Simulation summary

compound	space group	system	theory	remark	result	experiment
(012) orthorhombic NiTeSe surface	Pmn21, orthorhombic	-	r2SCAN+D4	-	E_surf 0.5 J m⁻²	-
Sm2Zr2O5SeS	I4mm	-	r2SCAN	-	enthalpy of formation -3.3 eV per atom	-
trigonal Ba2NiPtO6	P-3m1, trigonal	-	r2SCAN+U	-	weighted surface energy of the Wulff shape 0.76 J m⁻²; percentage of total facet area from the dominant form in the equilibrium morphology 77 %; flatness of the equilibrium crystal habit 1; elongation ratio of the Wulff shape 3.33; sphericity of the Wulff shape 0.79; 5 nm particle formation energy -1.734 eV per atom	-
cubic Sr4La3Pd17	P-43m, cubic	-	r2SCAN	-	crystallographic density D_x 9.06 g cm⁻³; formation energy ΔE_cp relative to the most competing phases 59 meV per atom; atomisation energy per atom 4.38 eV per atom; density of states at the Fermi level 0.40 per eV per atom	-
monoclinic BiCuO2	P21/m, monoclinic	-	HSE06	-	computed smallest valence-to-conduction band separation at the same k-point 2.46 eV; crystallographic density D_x 7.50 g cm⁻³; formation energy ΔE_cp relative to the most competing phases 29 meV per atom	-
orthorhombic YScGa4	Imm2, orthorhombic	-	r2SCAN	-	modulus of rigidity (G) 56 GPa; elastic modulus (E) 139 GPa	-
(100) monoclinic Pb3Hf2O10 surface	P21/c, monoclinic	-	r2SCAN	-	E_surf 1.1 J m⁻²	-
orthorhombic RbNb5O13	Immm, orthorhombic	-	r2SCAN	-	cell volume per atom 16 Å³ per atom	-
(001) orthorhombic TlAgS surface	Pnma, orthorhombic	-	r2SCAN	-	E_surf 0.2 J m⁻²	-
rhombohedral Ba5In2Ga2Sn4Br2	R-3m, rhombohedral	-	r2SCAN+rVV10	-	enthalpy of formation -1.0 eV per atom	-
Th4Co5AlSi14	I4	interstitial He	r2SCAN	-	binding energy of a single interstitial He atom -0.32 eV; relaxation volume of one He interstitial 1.4 Å³; Δμ_tot of the cell upon incorporation of a single He atom 0.00 μ_B	-
orthorhombic CdBe4Te5	Pmn21, orthorhombic	-	r2SCAN	-	crystallographic density D_x 5.27 g cm⁻³; formation energy ΔE_cp relative to the most competing phases 37 meV per atom; atomisation energy per atom 3.21 eV per atom	-
tetragonal La4Pd2ThTe8	I-4, tetragonal	-	r2SCAN+rVV10	-	total magnetic moment per atom 0.0 μB/atom	-
cubic TmHfN2	Fd-3m, cubic	-	r2SCAN	-	cell volume per atom 12 Å³ per atom	-
orthorhombic NGO (NdGaO3)	Pnma, orthorhombic	-	r2SCAN	-	static dielectric constant ε_0 20	static permittivity = 22 (orthorhombic perovskite)
(120) monoclinic ordered Cs0.25Rb0.75CdCl3 surface	Pm, monoclinic	-	r2SCAN+rVV10	-	E_surf 0.3 J m⁻²	-
(100) tetragonal Zr2Co5GeB2 surface	P4/mbm, tetragonal	-	r2SCAN	-	E_surf 2.4 J m⁻²	-
Cd31RhTe24Se8	Cmm2	-	r2SCAN+rVV10	-	modulus of rigidity (G) 14 GPa; elastic modulus (E) 38 GPa	-
(001) orthorhombic Pa3O surface	Immm, orthorhombic	-	r2SCAN	-	E_surf 1.7 J m⁻²	-
AgBi23Al8O48	Pm	-	r2SCANh	-	computed E_gap 1.6 eV	-
rhombohedral KNdTe2	R-3m, rhombohedral	-	r2SCAN+rVV10	4f moments left out	total magnetic moment per atom 0.0 μB/atom	-
(010) orthorhombic TaPt3 surface	Pmmn, orthorhombic	slab: large	the study of adsorption in BEEF-vdW (on RPBE's structures)	-	BEEF-vdW error estimate for E_ads(C) 0.29 eV; BEEF-vdW error estimate for E_ads(O) 0.19 eV; BEEF-vdW error estimate for the adsorption energy of carbon relative to that of oxygen 0.43 eV	-
LiHf3N4	R-3m	-	r2SCAN	-	crystallographic density D_x 10.76 g cm⁻³; atomisation energy per atom 6.72 eV per atom; density of states at the Fermi level 0.143 per eV per atom	-
Dy4Cu6S9	P-3m1	-	r2SCAN	-	high-frequency dielectric constant ε_∞ (r2SCAN) 7.94	-